First-principles data

crystal, space group, system, functional, remark, result
"Hf(NMe2)4 adsorbed on fluorinated rutile SnO2(110), with 4.7 terminal F and 4.7 bridging F per nm²", -, "coverage 0.78 per nm², reacted: its Hf on 2 F, rearranged, and in the adsorbate 1 N-N bond formed", RPBE-D3//r²SCAN+rVV10, "not checked against measurements; electrons probably enter the slab's conduction band, so it's sensitive to the cell and method; depends on the slab's thickness; other products may be lower", "adsorption energy with surface reaction, referenced to the gas-phase molecule (exothermic negative) -3.53 eV"
decomposition of Si₂Cl₆* to SiCl₂SiCl₃* + Cl* over silicon-terminated Mo₃Si(110) with preadsorbed bromine (5.9 atoms/nm²), -, 1.35 nm² cell, harmonic transition-state theory on r²SCAN+rVV10//rev-vdW-DF2, "the same calculation in rev-vdW-DF2 missed its lab check on clean surfaces' barriers; DFT didn't follow the whole path; may be too fast, as any rise to the separated fragments isn't counted", "log10 of the forward rate coefficient in s⁻¹ at 200 °C -2.3; log10 of the forward rate coefficient in s⁻¹ at 300 °C 0.2; log10 of the forward rate coefficient in s⁻¹ at 400 °C 2.0; log10 γ (reaction probability per gas-phase collision with the surface, no blocking by the layer, 300 °C) -13.2"
(101) surface of α-cristobalite SiO₂ with 4.9 Q³ silanols/nm², -, "band of the symmetric C-H stretch of CH3 bonded to Si (3 modes per cell) at the reacting site before the step O-SiMe3* + SiCl4 → O-SiCl3* + SiMe3Cl (earlier: SiMe3(NMe2) binds at O-H and loses NMe2 as HNMe2), 1.6 nm² cell", HSE06-D3(BJ), such values missed their lab check in r2SCAN+rVV10, intensity-weighted average harmonic wavenumber 3035 cm-1
a single Au adatom at a close-packed step of Ir(100), -, -, PBEsol, the same calculation in r2SCAN+rVV10 missed its lab check on metal adatoms, "adsorption energy at the base of the step, with respect to an isolated atom (negative means binding) -4.240 eV"
monoclinic HfO₂, -, "(V_O–Ba_Hf) defect complex, on the O site with 3 Hf neighbours at a mean 2.08 Å, net spin 0 μB at charge -2 and 1 μB at charge -3", HSE06, the host also self-traps holes; such values missed their lab check, emission FWHM at 0 K for hole capture in charge state -3 0.48 eV
unmodified palladium (111), -, "ordered monolayer of the amine C18H39N (R-NH2 → RNH2*, R = octadecyl)", BEEF-vdW on rev-vdW-DF2 geometries, "not checked against measurements; r2SCAN+rVV10's magnetism here may be an artefact; a small difference, which magnifies errors", reaction energy per additional molecule as coverage goes from 3.81 to 4.36 nm⁻² (negative if favourable) -0.9 eV; reaction energy per additional molecule as coverage goes from 4.36 to 5.09 nm⁻² (negative if favourable) 1.0 eV
gas-phase dissociation SnCl3(NHMe) → SnCl2(NHMe) + Cl, -, -, CCSD(T)//ωB97X-D3(BJ), not checked against measurements, bond dissociation energy (BDE) at 0 K 3.58 eV
NbB₂, P6/mmm, "vacancy-assisted Mo migration, on Nb's site, paired with a vacancy of Nb", PBEsol on r²SCAN geometries, not checked against measurements, binding energy of the solute–vacancy pair (positive values mean binding) 0.07 eV
near-interface oxygen interstitial in SiO₂/4H-SiC(112̄0), -, "3.5 Å into the amorphous SiO2 from interface 1, bonded to 1 O + 1 Si at charge +1, bonded to 2 Si at charge -2", r²SCAN, one site in one model; a metastable level in HSE06; the defect moves or rebonds away from this site; not converged with the cell's size; the same calculation in HSE06 missed its lab check, (0/-1) charge transition level above the VBM of 4H-SiC 1.05 eV
lone Fe adatom on an octahedrally coordinated (1T) HfS₂ monolayer, -, -, transition-state theory on rev-vdW-DF2 with r²SCAN+rVV10's prefactor, the same calculation in r2SCAN+rVV10 missed its lab check on barriers, k_hop per path along the easiest direction (T = 25 °C) 5.2e-09 s⁻¹; k_hop per path along the easiest direction (T = 100 °C) 8.9e-05 s⁻¹; k_hop per path along the easiest direction (T = 250 °C) 5.9 s⁻¹; k_hop per path along the easiest direction (T = 400 °C) 2800 s⁻¹
clean rutile TiO₂(110), -, "ordered monolayer of the alcohol C8H18O (R-OH → RO* + H*, R = octyl, H* on a surface anion), 5.23 molecules per nm², 2 per cell", rev-vdW-DF2, "sensitive to the slab's thickness; protons moved, so the layer isn't quite the equation's product", no. of gauche bonds in tails 0 per cell; avg. no. of bonds to substrate 1 per molecule; mean d(O_mol–Ti_surf) 2.35 Å
single Mn adatom on Au(111) with both in-plane lattice constants reduced by 1.5%, -, -, RPBE, not checked against measurements, hopping barrier along the easiest diffusion direction 0.048 eV; Ea for exchange with a surface atom 0.304 eV
a-InZnO (In:Zn = 1:2), -, "Zn atom (bonded to 4 O at 1.94 to 2.05 Å), defect-free, quenched sample 4", r²SCAN with semicore states, such values missed their lab check; a learned potential made the glass, zinc-67 quadrupolar coupling C_Q 13.5 MHz
gaseous Mo(MeCp), -, name: (methylcyclopentadienyl)molybdenum, G0W0@ωB97X-D3(BJ)//ωB97X-D3(BJ), not checked against measurements, "ionization energy of occupied level 19, counted from the highest, degenerate levels grouped 21.1 eV; ionization energy of occupied level 20, counted from the highest, degenerate levels grouped 22.1 eV; ionization energy of occupied level 21, counted from the highest, degenerate levels grouped 23.6 eV; ionization energy of occupied level 22, counted from the highest, degenerate levels grouped 26.6 eV"
wurtzite ZnO alloyed with Cd at 8.33% of the cation sites, -, "(0001) film at +2% biaxial strain, one quasi-random Zn44Cd4O48 cell", LDA, not checked against measurements, "κ⊥ (static, perpendicular to c, fixed strain) 10.27; static relative permittivity εr along c at constant strain 11.10"
a-InZnO (In:Zn = 1:5), -, "O atom (bonded to 1 In and 3 Zn; 2.73 Å from the defect) (the lower in coupling of 2 such) at interstitial H (charge -1; as H on metal; nearest metals Zn at 1.6 Å, Zn at 1.9 Å, Zn at 2.1 Å, Zn at 3.0 Å and Zn at 3.1 Å)", r²SCAN, such values missed their lab check; a learned potential made the glass; usually not the lowest form at this charge, oxygen-17 quadrupolar coupling C_Q 2.08 MHz; EFG asymmetry parameter η 0.72
"layered hexagonal AlN co-doped with 8.33 cat% Mg and 4.17 cat% V, held flat", -, "stress-free, one quasi-random Al42Mg4V2N48 cell", HSE06 on r²SCAN+rVV10 geometries, not checked against measurements, "valence band top measured from that of the wurtzite phase, using anion alignment 0.98 eV; conduction band edge position relative to the wurtzite conduction band edge, aligned at the anions -0.41 eV"
HCHO* dissociating to HCO* + H* on Ru(0001) at 1.9 chd/nm², -, "1.59 nm² cell, chd: 1,3-cyclohexadiene", harmonic transition-state theory on rev-vdW-DF2, this method missed its lab check on clean surfaces' barriers, log10 of the forward rate coefficient in s⁻¹ at 200 °C 13.0; log10 of the forward rate coefficient in s⁻¹ at 300 °C 13.1; log10 of the forward rate coefficient in s⁻¹ at 400 °C 13.1
ZB GaAs, -, "(V_Ga–S_As) defect complex, net spin 2 μB at charge 0 and 1 μB at charge -1", HSE06, the spin is unsure; such energies were too low in their lab check, vertical emission energy for recombination of a conduction band electron with the defect in charge state 0 0.98 eV; E_abs for hole photoemission to the valence band from q = 0 (vertical) 0.37 eV
substitutional Mg at the Mo site 4.6 Å below the Mo/Si-terminated (110) surface of tetragonal MoSi₂, -, -, RPBE on rescaled rev-vdW-DF2 geometries, the same calculation in rev-vdW-DF2 missed its lab check on pure metals, "E_sub (Mg replacing Mo, solid Mg and Mo as references) 3.18 eV"
"one silicon atom on free-standing monolayer hexagonal BN with a 21.8° tilt boundary made of pentagons and heptagons, with B–B bonds", -, "the relaxed defect's two sides differ, and one is called the upper", rev-vdW-DF2 on r²SCAN+rVV10 geometries, "r2SCAN+rVV10 missed the one such barrier measured; bonds of the sheet break open; partly strain, at r2SCAN+rVV10's lattice constant", transition-state energy for permeation relative to the free atom 0.50 eV; ETS for crossing the sheet vs an adatom on the pristine sheet 1.27 eV
"HfO₂:Mg,Mo (6.25 and 6.25 cat%, respectively) in the monoclinic P21/c phase", -, "stress-free, one quasi-random Hf28Mg2Mo2O64 cell", HSE06, not checked against measurements, ⟨ε∞⟩ 4.40
SiH₄ on Si-terminated IrSi(011) (cell axes b < a < c) pre-covered with 5.7 F/nm², -, 1.57 nm² cell, rev-vdW-DF2, the surface itself rearranges; an adsorbed state may be short-lived; it may split as it lands; the layer has a lower arrangement that the search missed, nearest surface Ir distance from adsorbate H 1.88 Å; longest Si-H bond length in the adsorbate 1.57 Å
added Zn atom in a-La₂Si₂O₇, -, "charge +2, mean over cells' lowest sites", r²SCAN, this method missed its lab check; a learned potential made the glass, shortest interatomic distance from Zn 1.92 Å
fluorine substituting for oxygen in amorphous indium gallium zinc oxide (In:Ga:Zn = 5:1:6), -, mean over sites, HSE06 (relaxed in HSE06), a learned potential made the glass; not checked against measurements; a lower hop is often missed; one hop doesn't show how mobile it is, smallest single-hop migration energy barrier for F at charge +1 1.73 eV
amorphous phase of In-Ga-Zn-O with 2:3:1 cation stoichiometry, -, "O atom (bonded to 3 Ga; 3.36 Å from the defect) at an O vacancy holding one H (charge -1; as H on metal; the missing O was bonded to 2 In and 2 Ga; nearest metals In at 1.6 Å, In at 2.1 Å, Ga at 2.2 Å, Ga at 2.3 Å and Zn at 3.4 Å)", r²SCAN, "not checked against measurements; a learned potential made the glass; metals trap two of the electrons, and in HSE06 such forms are almost never as stable as charge +1; without the cell's charged background, about 0.2 eV higher per unit of positive charge; with the core hole its sign may differ", "O 1s binding energy shift without final-state effects, relative to the O average in the defect-free film -0.38 eV; initial-state contribution to the O 1s binding energy shift, referenced to the same atom with no defect present 0.00 eV"
o-Hf₀.₅Zr₀.₅O₂(100)/a-SiO₂ heterostructure, -, O atom (bonded to 1 Si at 1.58 Å and 1 Hf at 2.06 Å with an angle of 99°; 6.6 Å from the defect's centre; 0.6 Å into the amorphous SiO2 from the interface) at an O vacancy with added H (charge +1; 0.4 Å into the orthorhombic Hf0.5Zr0.5O2 from the interface) in a stack, HSE06, one small model of the interface; the alloy is an ordered stand-in; includes a wider rearrangement of the stack, IAO atomic charge of oxygen in the electronic ground state -0.87 e
cubic Y₂O₃, Ia3̄, "(V_O–Hf_Y) defect complex, charge 0, spin 1/2, on the Y site with 6 O at a mean 2.28 Å, about C1 symmetry, nucleus: Y with 5 O at 2.27 to 2.34 Å, 3.92 Å from the atom with the most spin", DD-PBE0 on HSE06 geometries, "hardly checked against measurements for such a metal; the orbital term is left out, and may be large; the isotropic part lacks core polarization", ⁸⁹Y isotropic hyperfine coupling constant -63.8 MHz; anisotropic ⁸⁹Y hyperfine parameter b (A∥ = a + 2b) -3.09 MHz
4H-SiC, -, "(Cᵢ–Mg_Si) defect complex, on the quasi-cubic site of Si, net spin 0 μB at charge +2 and 1 μB at charge +1, in a metastable form at charge +1", r²SCAN + one-dimensional multiphonon theory with HSE06 coupling, "the same atoms are lower as another defect; such values missed their lab check badly, and real capture can be far faster", "hole-capture cross section of the +1 charge state at 300 K, direct multiphonon process 3.5e-18 cm²"
Ti2N, P42/mnm, "dissolved La, rich limits set by the pure elements or spontaneous vacancies, ignoring other compounds", r²SCAN, this method missed its lab check; this route is in doubt, "equilibrium activation energy Q for diffusion via Ti vacancies in the Ti-rich limit, measured from its lowest-energy site 5.53 eV; Q (V_Ti mechanism, equilibrium, N-rich, from the most stable site) 3.33 eV"
pristine Si₀.₅Ge₀.₅(100) with buckled dimers in a p(2×2) arrangement, -, "surface Si atom (bonded to Si and 2 Ge, and to C of the adsorbate; 0.5 Å below the adsorbate-free surface's top heavy atom) beside intact adsorbed RuCp2, coverage 0.82 per nm²", r²SCAN ΔSCF on r²SCAN+rVV10 geometries, "its lab check passed, but had no case like this; one random arrangement of the alloy; partly dissociated, with a bond stretched by over 18%", BE(Si 2p3/2) relative to E_vac of the surface prior to adsorption (single-line experimental calibration) 104.16 eV; Si 2p3/2 binding energy shift relative to the substrate peak -0.05 eV; initial-state component of the Si 2p3/2 binding energy shift with respect to the substrate line -0.12 eV; final-state term of ΔEB(Si 2p3/2) relative to the substrate peak 0.07 eV
CH₃CH₂CH₂CH on the Al/Cu-terminated (101) facet of the θ phase of CuAl₂, -, -, rev-vdW-DF2, -, q_Bader(ads) -1.18 e; ΔΦ_ads at an area of 1.41 nm² per adsorbate -0.23 eV; highest adsorbate normal-mode frequency (harmonic approximation) 3006 cm-1